formula  space group  system  theory  result
chalcopyrite ZnSnAs2  -  -  r2SCAN+rVV10  K_0 65 GPa
Ga2BiAs (gallium bismuth arsenide)  I-42d, no. 122  -  HSE06+D3  theoretical E_g 0.15 eV
TaVC2 (tantalum vanadium carbide)  R-3m, no. 166  (10-14) surface plane  GGA-PBEsol  E_surf 1.68 J m-2
Li2MgH4 (lithium magnesium hydride)  Pbam, no. 55  -  r2SCAN+rVV10  r2SCAN Boltzmann-transport lattice thermal conductivity κ_l along the best-conducting direction at 300 K 9.48 W/mK
double perovskite Ba2CaIrO6  -  -  r²SCAN  magnetization 0.00 T
Cd4Te3S  Pmn21  -  r2SCAN+rVV10 with the gap of HSE06, with independent particles  optical constant k of the film at 248 nm 1.85; index of refraction of the film at 248 nm 2.56
Ti3Zn2O (titanium zinc oxide)  P4_132, no. 213  -  r2SCAN, harmonic  max. phonon freq. (r2SCAN) 489 cm-1; lowest r2SCAN phonon frequency at zone-boundary points q = G/2 (negative if imaginary) 92 cm-1; upper-to-lower edge frequency ratio of the lowest phonon band gap (r2SCAN, 1 if no gap) 1.35; r2SCAN harmonic volumetric specific heat at 298 K 2.769 MJ/(m³·K)
MgCd2Te3 (magnesium cadmium telluride)  Imm2, no. 44  (130) surface plane  r2SCAN+rVV10  E_surf 0.49 J m-2